{"formula": "CuGa2O(SeO3)3", "sg": "No. 53", "xc": "r2SCAN", "energy separation to the next valence band of the same spin [eV]": 0.52}
{"formula": "Cu2AsO5", "sg": "Cmcm", "xc": "r2SCAN", "energy separation to the next valence band of the same spin [eV]": 0.00}
{"formula": "CsLiPuTe3", "sg": "No. 63", "xc": "r²SCAN+rVV10", "energy separation to the next valence band of the same spin [eV]": 0.00}
{"formula": "Rb2NiCl5", "sg": "No. 107", "xc": "r²SCAN+U+rVV10", "energy separation to the next valence band of the same spin [eV]": 0.07, "energy separation between the spin-up and spin-down valence-band maxima [eV]": 0.18}
{"formula": "C4H12CoN2O6S2", "sg": "No. 14", "xc": "r²SCAN+rVV10", "energy separation to the next valence band of the same spin [eV]": 0.07}
{"formula": "PrVO3", "sg": "No. 14", "xc": "r²SCAN+U", "energy separation to the next valence band of the same spin [eV]": 0.00}
{"formula": "Fe2Ti3V(PO4)6", "sg": "No. 1", "xc": "r²SCAN+U", "energy separation to the next valence band of the same spin [eV]": 0.85, "energy separation between the spin-up and spin-down valence-band maxima [eV]": 2.51}
{"formula": "RbIrPoO6", "sg": "No. 149", "xc": "r2SCAN", "energy separation to the next valence band of the same spin [eV]": 0.15}
{"formula": "Ac2RuO5", "sg": "No. 87", "xc": "r2SCAN", "energy separation to the next valence band of the same spin [eV]": 0.00}
{"formula": "AlVSbO6", "sg": "P42nm", "xc": "r²SCAN+U", "energy separation to the next valence band of the same spin [eV]": 0.23}
{"formula": "Cu(BF4)F", "sg": "No. 15", "xc": "r2SCAN", "energy separation to the next valence band of the same spin [eV]": 0.57}
{"formula": "Eu2B5O9Cl", "sg": "No. 34", "xc": "r2SCAN", "energy separation to the next valence band of the same spin [eV]": 0.00}
{"formula": "BiCrTeO6", "sg": "No. 163", "xc": "r²SCAN+U", "energy separation to the next valence band of the same spin [eV]": 0.00}
{"formula": "TlRuV2O8", "sg": "No. 12", "xc": "r2SCAN", "energy separation to the next valence band of the same spin [eV]": 0.11}
{"formula": "CsPb2VBr8", "sg": "P-1", "xc": "r²SCAN+U+rVV10", "energy separation to the next valence band of the same spin [eV]": 0.06}
{"formula": "C13H9CoNO5", "sg": "No. 74", "xc": "r²SCAN+rVV10", "energy separation to the next valence band of the same spin [eV]": 0.20}
{"formula": "MnSc2Se4", "sg": "No. 227", "xc": "r2SCAN", "energy separation to the next valence band of the same spin [eV]": 0.00}
{"formula": "KCu4MgV3O13", "sg": "No. 11", "xc": "r2SCAN", "energy separation to the next valence band of the same spin [eV]": 0.01}
{"formula": "La2MnTiS6", "sg": "No. 14", "xc": "r2SCAN", "energy separation to the next valence band of the same spin [eV]": 0.01}
{"formula": "FeAl2I8", "sg": "No. 12", "xc": "r²SCAN+U+rVV10", "energy separation to the next valence band of the same spin [eV]": 0.00}
{"formula": "Li4IrO5", "sg": "No. 87", "xc": "r2SCAN", "energy separation to the next valence band of the same spin [eV]": 0.00}
{"formula": "BaYCuCoO5", "sg": "P4mm", "xc": "r²SCAN+U", "energy separation to the next valence band of the same spin [eV]": 0.81}
{"formula": "SrBeUN3", "sg": "No. 11", "xc": "r2SCAN", "energy separation to the next valence band of the same spin [eV]": 0.03}
{"formula": "MnGa2Br4Cl4", "sg": "No. 12", "xc": "r²SCAN+U+rVV10", "energy separation to the next valence band of the same spin [eV]": 0.06}
{"formula": "Cr3Cl5F", "sg": "No. 65", "xc": "r²SCAN+U+rVV10", "energy separation to the next valence band of the same spin [eV]": 0.00}
{"formula": "MnSn5Se6", "sg": "No. 12", "xc": "r²SCAN+rVV10", "energy separation to the next valence band of the same spin [eV]": 0.06}
{"formula": "KMnInCl4", "sg": "No. 11", "xc": "r²SCAN+U+rVV10", "energy separation to the next valence band of the same spin [eV]": 0.01}
{"formula": "Ba3SrCo4O12", "sg": "No. 6", "xc": "r²SCAN+U", "energy separation to the next valence band of the same spin [eV]": 0.04}
{"formula": "AcFe3(BO3)4", "sg": "No. 155", "xc": "r²SCAN+U", "energy separation to the next valence band of the same spin [eV]": 0.28}
{"formula": "Ba2CaOs3O12", "sg": "No. 5", "xc": "r2SCAN", "energy separation to the next valence band of the same spin [eV]": 0.10}
{"formula": "NaEuP3O9", "sg": "No. 2", "xc": "r2SCAN", "energy separation to the next valence band of the same spin [eV]": 0.01}
{"formula": "vacancy-ordered double perovskite Cs2TcCl6", "sg": "No. 225", "xc": "r²SCAN+rVV10", "energy separation to the next valence band of the same spin [eV]": 0.07}